Formula; Symmetry; Case; Theory; Remark; Result
sapphire (aluminum oxide); -; Ir on the Al site, charge -3, spin 1/2, about C1 symmetry, nucleus: O with 3 Al at 1.80 to 1.87 Å and 1 Ir at 2.25 Å, 2.25 Å from the atom with the most spin; r2SCAN on HSE06 geometries; "this charge is never the stable one; the sign means little, as η is near 1"; oxygen-17 quadrupole coupling constant (QCC) 1.24 MHz
α-calcium fluoride; -; C on the F site; r²SCAN; this charge state isn't settled; "minimum C–F interatomic distance in charge state +5 1.32 angstrom; Δr(C) from the lattice site, q = +5 1.89 angstrom; minimum C–F interatomic distance in charge state +3 1.44 angstrom; Δr(C) from the lattice site, q = +3 0.42 angstrom; minimum C–F interatomic distance in charge state +2 1.46 angstrom; Δr(C) from the lattice site, q = +2 0.35 angstrom"
decomposition of surface-bound cyclo[CH(SiH2)CHCHCHCH] to surface cyclopentadienyl and surface SiH2 on CoSi2(110) terminated by both Co and Si; -; -; harmonic transition-state theory on RPBE//rev-vdW-DF2; -; "log10 of the forward rate constant in s⁻¹ at 200 °C 6.1; log10 of the forward rate constant in s⁻¹ at 300 °C 7.4; log10 of the forward rate constant in s⁻¹ at 400 °C 8.4; log10 of the reverse rate constant in s⁻¹ at 300 °C, per site at unit coverages 8.4"
a-In-Ga-Zn-O (In:Ga:Zn = 1:2:1) containing an Cl_i defect; -; -; r²SCAN; "a learned potential made the glass; not checked against measurements; a lower hop is often missed; one hop doesn't show how mobile it is"; site-to-site standard deviation of the lowest single-hop migration barrier of Cl in charge state -1 0.92 eV
rearranged form of bare β-Si3N4(0001); -; one impact of a neutral 15 eV Ar atom, incident along the normal, aimed at a point 0.1 Å from the highest atom, which is N, on a line that passes 0.10 Å from N at the top and 1.47 Å from Si 0.6 Å below the top, slab at 0 K, depths below the host's highest atom, negative above it; r2SCAN molecular dynamics; one trajectory, not a mean; "distance between the projectile and the closest atom at time 111.8 fs 2.53 angstrom; distance between the projectile and the closest atom at time 125.8 fs 2.71 angstrom; distance between the projectile and the closest atom at time 139.8 fs 3.09 angstrom; distance between the projectile and the closest atom at time 153.8 fs 3.47 angstrom"
Cu(P(CH3)3)(acac) adsorbed on Al-terminated θ-CuAl2(001) precovered with 5.5 CH3 per nm²; -; 1.83 nm² cell, acac: acetylacetonate; rev-vdW-DF2; "the surface itself rearranges; the layer rearranges into a higher form than its reference, and a lower one may exist; it may split as it lands"; "Bader charge on the adsorbate (net) -2.59 e; adsorbate-induced work function change -0.85 eV; highest harmonic wavenumber of the adsorbate 3076 cm-1"
dissociation of W(CH3)6* into W(CH2)(CH3)5* and H* on the Si-terminated (112) surface of tetragonal WSi2 precovered with 14.5 Si/nm²; -; 1.24 nm² cell; harmonic transition-state theory on rev-vdW-DF2; "this method missed its lab check on clean surfaces' barriers; an adsorbed state may be short-lived; the search may have missed a lower arrangement of the layer; a lower path, on which other bonds change too, may exist; the barrier may be too low, as DFT didn't follow the whole path; may be too fast, as any rise to the separated fragments isn't counted"; "log10 of the forward rate constant in s⁻¹ at 200 °C -5.8; log10 of the forward rate constant in s⁻¹ at 300 °C -2.3; log10 of the forward rate constant in s⁻¹ at 400 °C 0.1"
gas-phase reaction Sc(Me-amd)3 → Sc(CH3NC(CH2)NCH3)(Me-amd) + HMe-amd; -; HMe-amd: N,N'-dimethylacetamidine, Me-amd: N,N'-dimethylacetamidinate; transition-state theory on ωB97M(2)//PBE0-D3(BJ) with Lindemann falloff; "the same calculation in ωB97M-V missed its lab check on main-group rates; the saddle lies below the separated products"; log10 of the upper limit to the rate constant in s⁻¹ at 300 °C in 100 Pa of N2 -6.8
InGaZnO4 (amorphous, quench rate = 3 K/ps); -; "H atom (neighbours Ga at 1.61 Å (which has 3 O), In at 2.02 Å (4 O); nearest O at 2.40 and 2.51 Å) at an O vacancy with one H 4.1 Å away (charge 0; as H on metal; the missing O was bonded to 1 In, 1 Ga and 1 Zn; the metals nearest to the vacant site are In at 2.2 Å, Zn at 2.3 Å, In at 2.5 Å, Zn at 2.5 Å and Zn at 3.2 Å)"; HSE06 on r2SCAN geometries; "a learned potential made the glass; the structure isn't a minimum in HSE06; it may ionize in a larger cell; this form is never the stable one in HSE06"; site-projected s spin magnetisation (PAW sphere) 0.003 electrons
diamond(001)-2x1, H-covered except at the site; -; reaction F* + H* → HF(g) (recombinative desorption) at the two atoms of one dimer (C-F and C-H), 1.01 nm² cell; HSE06-D3(BJ)//r2SCAN+rVV10; not checked against measurements; "energy change of reaction, final state = separated products 3.16 eV; reaction energy to the adsorbed products, before desorption 2.73 eV; E_des of the gaseous product 0.43 eV"
Pt atom inserted into amorphous HfO2; -; charge +4, Fermi level at mid-gap, mean over cells' lowest sites; PBEsol on r2SCAN geometries; "not checked against measurements; a learned potential made the glass; the glass settled further in some cells"; "solution energy referenced to bulk Pt 5.51 eV; solution energy relative to an isolated Pt atom -0.91 eV"
Zn2SnO4; P4122; Ta on Zn's site, on the 4a site with 6 O neighbours at a mean 2.13 Å, with the pure elements as reservoirs; rev-vdW-DF2 with HSE06 band edges; "a lower state may be missing; an unsure finite-size correction; not checked against measurements"; "defect formation energy at mid-gap -4.76 eV; thermodynamically stable charge state at EF = E_VBM + Eg/2 3 e"
rutile SnO2; P42/mnm; Ga on Sn's site next to N on O's site, charge +4, C1 symmetry; r²SCAN; -; "average distance between the defect N atom and 2 neighboring O atoms 1.266 angstrom; net spin magnetic moment 0 Bohr magnetons"
an O dangling bond (backed by one Si) with added H near the interface of SiO2 on Si(111); -; 4.2 Å into the amorphous SiO2 from interface 1; HSE06; "one site in one model; the defect moves or rebonds away from this site; its rebonding leaves an atom further out short of a bond; a lower structure may be missing; this method missed its lab check"; passivation reaction energy ΔEr (products minus reactants, H2 molecules as the atom reservoir, EF at mid-gap of Si) -0.47 eV
BN (boron nitride); #216; Pt on the B site; DD-RSH-CAM; -; "minimum Pt–N interatomic distance in charge state 0 1.90 angstrom; Δr(Pt) from the lattice site, q = 0 0.00 angstrom; minimum Pt–N interatomic distance in charge state -1 1.91 angstrom; Δr(Pt) from the lattice site, q = -1 0.11 angstrom; minimum Pt–N interatomic distance in charge state -2 1.93 angstrom; Δr(Pt) from the lattice site, q = -2 0.03 angstrom"
surface reaction in which Ir(cod)(Cp)* and O* give Ir(cyclo[CH2CH2CHCHCH2CHCHCH])(Cp)* and OH* on an Ir(100) slab; -; cod: 1,5-cyclooctadiene; harmonic transition-state theory on r2SCAN+rVV10//rev-vdW-DF2; "the same calculation in rev-vdW-DF2 missed its lab check on barriers; an adsorbate's ring lies on the surface, and has nearly left its metal"; log10 of the reverse rate constant in s⁻¹ at 300 °C, per site at unit coverages -32.9
amorphous indium-zinc oxide (5:1 In:Zn); -; 102 O atoms, defect-free, quenched sample 6; HSE06 on r2SCAN geometries; "such values missed their lab check; a learned potential made the glass"; "mean absolute ¹⁷O quadrupolar coupling constant C_Q over all sites 3.01 MHz; mean oxygen-17 quadrupolar coupling magnitude C_Q for the 28 atoms with 3 metal nearest neighbours 4.31 MHz; mean oxygen-17 quadrupolar coupling magnitude C_Q for the 74 atoms with 4 metal nearest neighbours 2.52 MHz"
ZrO2(001) (monoclinic phase, bare surface); -; "etch step *OH + *OH → *O + H2O(g) (H2O forming from OH and a neighbouring OH; once the site has reacted with 2 HBr), 1.07 nm² cell"; HSE06-D3(BJ)//r2SCAN+rVV10; "not checked against measurements; a higher saddle may lie on the way; the initial surface may have a lower form; the saddle covers only a later part of the step; the surface is metastable, as it has a lower form"; "reaction barrier with respect to the path's starting point 0.16 eV; overall barrier including desorption (largest rise from any state to a later one) 1.36 eV"
bare β-Mo2N(001); -; ordered monolayer of the amine C4H11N (R-NH2 → RNH2*, R = butyl), 5.54 molecules per nm², 1 per cell; optB88-vdW on rev-vdW-DF2 geometries; "not checked against measurements; r2SCAN+rVV10's magnetism here may be an artefact; the uncoated surface has a lower, rebuilt form"; energy of reaction per attached molecule starting from the unfunctionalised substrate and the gas (negative if downhill) -1.47 eV
Si dangling bond (two O neighbors and one Si neighbor) near the interface between SiO2 and Si0.75Ge0.25(110) pseudomorphically strained to Si; -; 1.4 Å into the amorphous SiO2 from interface 1, total charge -1, reaction: Si-H → H in one of that atom's back bonds; r²SCAN; "one path at one site in one model; the bonds that change differ from those named; an end point may not be fully relaxed; the reactants have a lower arrangement; only H's modes are counted; the same calculation in HSE06 missed its lab check"; "ZPE(TS) − ZPE(initial state), H isotope -0.062 eV; ZPE correction to the forward barrier (D) -0.044 eV; zero-point energy correction to the reverse barrier for hydrogen -0.060 eV; ΔZPE‡_rev (D) -0.042 eV; zero-point energy of the products minus that of the reactants, with hydrogen -0.002 eV; zero-point vibrational energy (ZPVE) correction to the energy of reaction, deuterium case -0.002 eV"
α-cristobalite SiO2(101) with 4.9 single silanols per nm²; -; "C atom (in C4H12NO3Si; bonded to 3 H and C; one of 3 alike) of the adsorbed product of the step O-SiH2(NHtBu)* + O3 → O-SiH(NHtBu)(OOOH)* (earlier: SiH2(NHtBu)2 binds at O-H and loses NHtBu as tBuNH2), coverage 0.61 per nm²"; PBEsol ΔSCF on r2SCAN+rVV10 geometries; "not checked against measurements; the product may have lower forms"; core-level C 1s binding-energy shift (relative to C bonded to 3 H and C in gaseous SiH2(NHtBu)2) 0.04 eV
the reaction [CH3][N]1[SiH]2[N]([CH3])[C]12[CH3]* → cyclo[C(CH3)N(CH3)SiHN(CH3)]* on Co(0001); -; -; r2SCAN+rVV10//rev-vdW-DF2; "the same calculation in rev-vdW-DF2 missed its lab check; it probably has a faster way to split; an earlier saddle may be higher; further bonds break past the saddle"; "activation barrier relative to the adsorbed reactant 0.68 eV; ETS relative to the gas-phase reactant -3.03 eV"
•Si≡(Ge,O,Si) dangling bond near the interface of the HfO2/SiO2/Si0.5Ge0.5(001) stack with the Si0.5Ge0.5 strained to Si; -; 0.4 Å into the Si0.5Ge0.5 from interface 4, the lower (001) face of Si0.5Ge0.5 against SiO2, total charge 0, reaction: Si• + H2O → Si-OH + H; LC-ωPBE; "one path at one site in one model; the molecule starts bonded to another atom; the released atom ends up bonded, not free; not checked against measurements"; "forward activation energy 1.60 eV; reaction energy (negative = exothermic) -0.27 eV"
amorphous gallium-zinc oxide (1:1 Ga:Zn); -; "O atom (bonded to 2 Ga and 1 Zn; 3.06 Å from the defect) at an O vacancy (charge 0; the missing O was bonded to 2 Ga and 1 Zn; nearest metals Ga at 1.5 Å, Ga at 1.6 Å, Zn at 2.3 Å, Zn at 3.3 Å and Ga at 3.6 Å)"; r²SCAN; "such values missed their lab check; a learned potential made the glass"; "oxygen-17 quadrupolar coupling C_Q 4.31 MHz; EFG tensor asymmetry 0.56"
a-InGaZnO (In:Ga:Zn = 3:1:1); -; "In atom (bonded to 3 O and 2 H; to 5 O without the defect; 1.85 Å from the defect) at an O vacancy holding two H (charge 0; as two H on metals; the missing O was bonded to 2 In and 1 Ga; nearest metals In at 1.8 Å, Ga at 2.0 Å, In at 2.9 Å, Zn at 3.1 Å and In at 3.3 Å)"; r²SCAN; "not checked against measurements; a learned potential made the glass; includes a lasting rearrangement of the glass; with the core hole its sign may differ"; "initial-state indium 1s core-electron binding energy minus its mean value in the film without defects 0.81 eV; In 1s binding energy shift in the initial-state approximation, relative to the same atom without the defect 0.49 eV"
CH3CHCHC(CH3)O* on Al/Ru-terminated RuAl(110); -; -; detailed balance with unit sticking on optB88-vdW//rev-vdW-DF2; the same calculation in rev-vdW-DF2 missed its lab check on binding energies; "log10 k_des(200 °C) in s⁻¹ -5.7; log10 k_des(300 °C) in s⁻¹ -1.3; log10 k_des(400 °C) in s⁻¹ 1.7"
ferroelectric lithium tantalate; -; Gd on the Ta site; HSE06; a charge may not be stable; most positive stable charge state 4 e
the reaction CH3F* → CH3* + F* on Si-terminated HfSi(210) (axes b < c < a); -; -; harmonic transition-state theory on optB88-vdW//rev-vdW-DF2; "the same calculation in rev-vdW-DF2 missed its lab check on barriers; a structure isn't fully relaxed"; "log10 of the forward rate constant in s⁻¹ at 200 °C 9.3; log10 of the forward rate constant in s⁻¹ at 300 °C 10.1; log10 of the forward rate constant in s⁻¹ at 400 °C 10.7; log10 of the reverse rate constant in s⁻¹ at 300 °C, per site at unit coverages -5.1; log10 of the reaction probability per gas-surface collision at 300 °C -0.1"
fluorinated bixbyite Y2O3(111), with 3.1 F per nm²; -; reaction Y(HCOO)* + F* + HCOOH(g) → Y(HCOO)2* + HF(g) at a top Y atom (originally bonded to 3 O and 3 F), 1.94 nm² cell; HSE06-D3(BJ)//r2SCAN+rVV10; "not checked against measurements; a state may be metastable"; reaction energy ΔE for taking up the ligand 0.10 eV
amorphous indium-gallium oxide (1:5 In:Ga); -; "Ga atom (bonded to 4 O; to 5 O without the defect; 3.08 Å from the defect) at an O vacancy (charge +2; the missing O was bonded to 1 In and 2 Ga; nearest metals In at 2.3 Å, Ga at 2.5 Å, Ga at 2.9 Å, Ga at 3.1 Å and Ga at 3.3 Å)"; LAK on r2SCAN geometries; "such values missed their lab check; a learned potential made the glass; includes a lasting rearrangement of the glass"; ⁷¹Ga quadrupole coupling constant (C_Q) -23.3 MHz
a-InGaZnO (In:Ga:Zn = 1:3:2); -; "In atom (bonded to 5 O; 3.98 Å from the defect) at an O vacancy (charge +2; the missing O was bonded to 2 In and 1 Ga; nearest metals In at 2.2 Å, Ga at 2.8 Å, In at 3.0 Å, Zn at 3.2 Å and Ga at 3.3 Å)"; LAK on r2SCAN geometries; "such values missed their lab check, which had only other elements; a learned potential made the glass"; ¹¹⁵In C_Q 253 MHz
polar orthorhombic (Pca21) HfO2 with La on 6.25% of the cation sites and compensating vacancies on 1.56% of the O sites; -; clamped to the polar phase's (111) plane at +1% biaxial strain, in its own lowest orientation, one quasi-random Hf30La2O63 cell; r2SCAN+rVV10; -; "V per cation 34.18 Å3; in-plane film stress, averaged over the two in-plane directions (tensile > 0) 3.6 GPa"